Computed values

According to PBEsol + transition-state theory with r2SCAN vibrations, Ni<sub>i</sub> in orthorhombic Ni<sub>5</sub>Al<sub>3</sub> (Cmmm) (cell chosen so that a < b) (remark: the same calculation in r2SCAN missed its lab check on diffusion in compounds) has a log10 D<sub>d</sub> ∥ c (defect diffusivity in cm²/s, T = 300 °C) of -6.0.

According to r2SCAN-D4//ωB97X-D3(BJ), the polar dissociation of an isolated CHF<sub>2</sub>OCH<sub>3</sub> molecule to CHF<sub>2</sub>OCH<sub>2</sub>⁺ and H⁻ by electron impact (parent molecule: difluoromethyl methyl ether) (remark: not checked against measurements) has a thermochemical threshold E<sub>th</sub>(0 K) of 11.26 eV.

At the DFT-LDA level, wurtzite GaN doped with 41.7% Gd on the cation sites (0 GPa, Ga<sub>28</sub>Gd<sub>20</sub>N<sub>48</sub> quasirandom supercell, single configuration, one polar domain) (remark: not checked against measurements) shows a piezoelectric modulus e<sub>33</sub> of 1.74 C m⁻², a piezoelectric modulus e<sub>31</sub> of -0.64 C m⁻², a piezoelectric modulus e<sub>15</sub> of -0.39 C m⁻² and a thin-film piezoelectric stress constant e31,f (clamped) of -1.68 C m⁻².

At the r2SCAN+rVV10 level, the reaction Mg-O + HF → Mg-F + H-O of one molecule with one Mg-O bond in MgSiO<sub>3</sub> in non-crystalline form (one typical site: 2.03 Å bond, attacked Mg with 5 O neighbors, leaving O with 1 Si and 2 Mg neighbors, angles to the bond 121° and 124°) (remark: this method missed its lab check on reaction energies; a learned potential made the glass; other bonds change too; the search is unsure in glasses with a metal; the molecule falls apart with no barrier; the attacked bond doesn't fully break) shows a Gibbs free energy of reaction at 25 °C with each gas at 1 bar of -0.13 eV, a Gibbs free energy of reaction at 400 °C with each gas at 1 bar of 0.45 eV and a Gibbs free energy of reaction at 900 °C with each gas at 1 bar of 1.21 eV.